Computed values

| Compound | Space group | System | Theory | Remark | Result |
|---|---|---|---|---|---|
| cubic perovskite RbMgCl3 | - | +0.5% (110) biaxial strain | WC | - | minimum optical phonon frequency ω_min at the Γ point (imaginary modes negative) 58.32 cm⁻¹ |
| Ag2InAlO2Se2 | P1, #1 | - | GGA-PBEsol | doubtful: it relaxed to a cell whose proportions differ from the given one's by over 8% | minimum optical phonon frequency ω_min at the Γ point (imaginary modes negative) 40.00 cm⁻¹ |
| spinel MgV2O4 | - | ε_[001] = +0.8%, uniaxial | r²SCAN | not the ground state; doubtful: the result may have an error that comes from the set-up or the analysis | minimum optical phonon frequency ω_min at the Γ point (imaginary modes negative) -1409 cm⁻¹ |
| Na2CdCl4 | Cmmm | on the lattice of Na2CdBr4 | r2SCAN+D4 | - | minimum optical phonon frequency ω_min at the Γ point (imaginary modes negative) 59.22 cm⁻¹; average electronic part of the relative permittivity 2.438; orientationally averaged refractive index in the long-wavelength limit 1.562 |
| AgGaCl3Br | P1, #1 | ε_[100] = +1%, uniaxial | GGA-PBEsol | - | minimum optical phonon frequency ω_min at the Γ point (imaginary modes negative) 25.93 cm⁻¹ |
| BeMn2O8 | P-3m1 | - | r2SCAN+D3(BJ) | - | minimum optical phonon frequency ω_min at the Γ point (imaginary modes negative) -68.60 cm⁻¹ |
| LaRhSiN | P4/nmm, #129 | - | HSE | - | minimum optical phonon frequency ω_min at the Γ point (imaginary modes negative) 94.99 cm⁻¹ |
| BaBi2Al2O7 | R32, #155 | (0001) in-plane biaxial strain of +1.5%, no out-of-plane cell relaxation | HSE | - | minimum optical phonon frequency ω_min at the Γ point (imaginary modes negative) 34.84 cm⁻¹ |
| MoNbAl2 | P4/mmm, #123 | - | GGA-PBEsol | - | minimum optical phonon frequency ω_min at the Γ point (imaginary modes negative) 208.3 cm⁻¹ |
| V6Mo3ZnW2 | Immm, #71 | - | HSE | - | minimum optical phonon frequency ω_min at the Γ point (imaginary modes negative) 114.6 cm⁻¹ |
| MgHgS2 | R-3m, #166 | - | LDA | - | minimum optical phonon frequency ω_min at the Γ point (imaginary modes negative) 83.52 cm⁻¹ |
| Sr6S5Te | C2/m | on the lattice of Ba6S5Te | HSE | - | minimum optical phonon frequency ω_min at the Γ point (imaginary modes negative) 45.22 cm⁻¹ |
| NbPt | Amm2, #38 | under uniaxial strain of +1% in the [001] direction, other dimensions fixed | r²SCAN | - | minimum optical phonon frequency ω_min at the Γ point (imaginary modes negative) 75.58 cm⁻¹ |
| LaOs2Al2B | P4/mmm, #123 | - | MACE-MPA-0 (machine-learned potential) | - | minimum optical phonon frequency ω_min at the Γ point (imaginary modes negative) 69.37 cm⁻¹ |
| antifluorite Mg2Si | - | - | WC | - | minimum optical phonon frequency ω_min at the Γ point (imaginary modes negative) 259.5 cm⁻¹ |
| Mo3AlCN | P-3m1, #164 | - | GGA-PBEsol | - | minimum optical phonon frequency ω_min at the Γ point (imaginary modes negative) -77.63 cm⁻¹ |